[PBEsol+DMFT] HfNiCuAl (space group P-3m1, #164): largest persistent d-electron local moment in the paramagnet = 0.052 μB, largest unscreened (instantaneous) d-shell local moment = 1.020 μB, quasiparticle mass renormalization = 1.075
[PBEsol+DMFT] Rh5Co (space group P4/mmm, #123), -1% axial strain in the [001] direction: largest persistent d-electron local moment in the paramagnet = 0.909 μB, largest unscreened (instantaneous) d-shell local moment = 1.724 μB, quasiparticle mass renormalization = 1.637
[PBEsol+DMFT] Cu3As2O8 (space group P-1) (remark: not the ground state): largest persistent d-electron local moment in the paramagnet = 0.901 μB, largest unscreened (instantaneous) d-shell local moment = 0.959 μB
[PBEsol+DMFT] Sr2LuFeO6 (space group Fm-3m), -1% biaxial strain in the (001) plane (remark: not the ground state): largest persistent d-electron local moment in the paramagnet = 2.883 μB, largest unscreened (instantaneous) d-shell local moment = 3.144 μB
[PBEsol+DMFT] 1T-NbSe2: largest persistent d-electron local moment in the paramagnet = 0.157 μB, largest unscreened (instantaneous) d-shell local moment = 1.706 μB, quasiparticle mass renormalization = 1.124
[PBEsol+DMFT] Hf2NiSi3 (space group Fmmm, #69): largest persistent d-electron local moment in the paramagnet = 0.016 μB, largest unscreened (instantaneous) d-shell local moment = 0.944 μB, quasiparticle mass renormalization = 1.028
[PBEsol+DMFT] Ti6W5Al (space group Immm, #71), -3% axial strain in the [100] direction: largest persistent d-electron local moment in the paramagnet = 0.133 μB, largest unscreened (instantaneous) d-shell local moment = 1.604 μB, quasiparticle mass renormalization = 1.072
[PBEsol+DMFT] Y2CoCu (space group P4/mmm) (remark: not the ground state): largest persistent d-electron local moment in the paramagnet = 0.565 μB, largest unscreened (instantaneous) d-shell local moment = 1.519 μB, quasiparticle mass renormalization = 1.714
[PBEsol+DMFT] FePd6Mn (space group P4/mmm, #123): largest persistent d-electron local moment in the paramagnet = 4.088 μB, largest unscreened (instantaneous) d-shell local moment = 4.170 μB
[PBEsol+DMFT] Co2PdPt2 (space group C2/m, #12): largest persistent d-electron local moment in the paramagnet = 1.440 μB, largest unscreened (instantaneous) d-shell local moment = 1.853 μB, quasiparticle mass renormalization = 3.067
[PBEsol+DMFT] Gd2CoAl4Si2 (space group I4/mmm, #139): largest persistent d-electron local moment in the paramagnet = 0.042 μB, largest unscreened (instantaneous) d-shell local moment = 1.291 μB, quasiparticle mass renormalization = 1.048
[PBEsol+DMFT] Cs2NiCl5 (space group P4/mmm, #123): largest persistent d-electron local moment in the paramagnet = 0.915 μB, largest unscreened (instantaneous) d-shell local moment = 1.420 μB, quasiparticle mass renormalization = 4.429
[PBEsol+DMFT] NiFe (space group P42/mmc, #131), P42/mmc starting geometry: largest persistent d-electron local moment in the paramagnet = 2.198 μB, largest unscreened (instantaneous) d-shell local moment = 2.562 μB
[PBEsol+DMFT] Hf2TaFe4Ge4 (space group Immm, #71): largest persistent d-electron local moment in the paramagnet = 0.571 μB, largest unscreened (instantaneous) d-shell local moment = 1.808 μB, quasiparticle mass renormalization = 1.593
[PBEsol+DMFT] HfVPb3S10 (space group P3m1, #156), lattice fixed to that of HfVSn3S10: largest persistent d-electron local moment in the paramagnet = 1.349 μB, largest unscreened (instantaneous) d-shell local moment = 2.118 μB, quasiparticle mass renormalization = 2.131
[PBEsol+DMFT] MoPt3 (space group Pm-3m, #221), -0.75% (001) biaxial strain: largest persistent d-electron local moment in the paramagnet = 0.752 μB, largest unscreened (instantaneous) d-shell local moment = 1.956 μB, quasiparticle mass renormalization = 1.353
[PBEsol+DMFT] beta-MoGe2: largest persistent d-electron local moment in the paramagnet = 0.000 μB, largest unscreened (instantaneous) d-shell local moment = 1.712 μB, quasiparticle mass renormalization = 1.072
[PBEsol+DMFT] Mn4Bi3 (space group C2/m, #12): largest persistent d-electron local moment in the paramagnet = 3.439 μB, largest unscreened (instantaneous) d-shell local moment = 3.592 μB
[PBEsol+DMFT] MoN (space group P63/mmc, #194): largest persistent d-electron local moment in the paramagnet = 0.052 μB, largest unscreened (instantaneous) d-shell local moment = 1.669 μB, quasiparticle mass renormalization = 1.114
[PBEsol+DMFT] Lu2CuN3 (space group Immm, #71), lattice fixed to that of La2CuN3: largest persistent d-electron local moment in the paramagnet = 0.007 μB, largest unscreened (instantaneous) d-shell local moment = 0.522 μB, quasiparticle mass renormalization = 1.001
[PBEsol+DMFT] Mg4Mn3S6Se (space group R3m, #160): largest persistent d-electron local moment in the paramagnet = 4.812 μB, largest unscreened (instantaneous) d-shell local moment = 4.831 μB
[PBEsol+DMFT] Co3Si (space group P63/mmc, #194), -3% axial strain in the [1-100] direction: largest persistent d-electron local moment in the paramagnet = 0.288 μB, largest unscreened (instantaneous) d-shell local moment = 1.436 μB, quasiparticle mass renormalization = 1.526
[PBEsol+DMFT] D019 MoCo3, -0.5% (0001) biaxial strain: largest persistent d-electron local moment in the paramagnet = 0.229 μB, largest unscreened (instantaneous) d-shell local moment = 1.763 μB, quasiparticle mass renormalization = 1.519
[PBEsol+DMFT] MnPtAg2 (space group P4/mmm), at 2.5 GPa: largest persistent d-electron local moment in the paramagnet = 4.032 μB, largest unscreened (instantaneous) d-shell local moment = 4.105 μB
[PBEsol+DMFT] Pt3Ni4Cu (space group I4/mmm, #139), under an applied pressure of 5 GPa: largest persistent d-electron local moment in the paramagnet = 0.308 μB, largest unscreened (instantaneous) d-shell local moment = 1.047 μB, quasiparticle mass renormalization = 1.700
[PBEsol+DMFT] NiAgIn4 (space group P4/mmm): largest persistent d-electron local moment in the paramagnet = 0.037 μB, largest unscreened (instantaneous) d-shell local moment = 0.955 μB, quasiparticle mass renormalization = 1.085
[PBEsol+DMFT] TiCo2B4 (space group Immm, #71): largest persistent d-electron local moment in the paramagnet = 0.145 μB, largest unscreened (instantaneous) d-shell local moment = 1.562 μB, quasiparticle mass renormalization = 1.261
[PBEsol+DMFT] Y2Co4Si3P (space group P4mm, #99), uniaxially strained by +2% along [110], zero transverse strain: largest persistent d-electron local moment in the paramagnet = 0.324 μB, largest unscreened (instantaneous) d-shell local moment = 1.392 μB, quasiparticle mass renormalization = 1.472
[PBEsol+DMFT] CrPt3 (space group I4/mmm), on the lattice of CrAu3: largest persistent d-electron local moment in the paramagnet = 4.016 μB, largest unscreened (instantaneous) d-shell local moment = 4.161 μB
[PBEsol+DMFT] PtAuNiGa (space group P4/nmm): largest persistent d-electron local moment in the paramagnet = 0.238 μB, largest unscreened (instantaneous) d-shell local moment = 0.997 μB, quasiparticle mass renormalization = 1.623
[PBEsol+DMFT] Ca2CoPt3 (space group C2/m, #12): largest persistent d-electron local moment in the paramagnet = 0.757 μB, largest unscreened (instantaneous) d-shell local moment = 1.560 μB, quasiparticle mass renormalization = 1.681
[PBEsol+DMFT] MnCo4Ni4 (space group I4/mmm, #139): largest persistent d-electron local moment in the paramagnet = 3.175 μB, largest unscreened (instantaneous) d-shell local moment = 3.436 μB